Computed values

- AgCuO4 (Amm2): DFT (PBEsol) cell length a 4.288 Å, unit-cell edge length b 2.932 Å, cell length c 9.941 Å, ρ 6.255 g/cm^3, average nearest-neighbor distance 1.953 Å, shortest bond length from Ag to its first coordination sphere 2.008 Å
- KLaZr2O6 (Amm2): HSE06@PBE theoretical Eg^dir 5.462 eV